Simulation summary

We ran a mean-field microkinetic model on optB88-vdW//rev-vdW-DF2 (worse than guessing on published processes) on the Ir(CH2CHCH2)3/H2O thermal ALD process for Ir on Ir(100) (doses: 10 Pa for 2 s then 100 Pa for 10 s, with 5 s purges) (remark: this model missed its lab check; the model has no sink for the precursor's carbon, so any that stays limits growth; self-limited growth) and found that its net Ir loading per cycle at T = 200 °C is 1.3 atoms/nm², its net Ir loading per cycle at T = 300 °C is 1.2 atoms/nm² and its net Ir loading per cycle at T = 400 °C is 1.1 atoms/nm².
We ran a mean-field microkinetic model on optB88-vdW//rev-vdW-DF2 (worse than guessing on published processes) on two-step thermal ALD of IrSi on the Si termination of IrSi(011) (axis convention b < a < c) with the IrH(PF3)4 half-cycle followed by the SiH3CH3 half-cycle (doses: 10 Pa for 2 s then 100 Pa for 10 s, with 5 s purges) (remark: this model missed its lab check; growth from the precursor alone may be false; no growth of IrSi, with solid C favoured; that may be false, as this functional puts deposition too far uphill) and found that its net Ir loading per cycle at T = 300 °C is 0.0071 atoms/nm² and its net Si loading per cycle at T = 300 °C is 0.012 atoms/nm².